{"formula": "rhombohedral Br6KNa2Rh", "sg": "R3, rhombohedral", "xc": "r²SCAN+rVV10", "mean Bader basin volume (K) [Å³]": 21.2, "mean Bader basin volume (Na) [Å³]": 9.7, "mean Bader basin volume (Rh) [Å³]": 14.8, "mean Bader basin volume (Br) [Å³]": 38.8}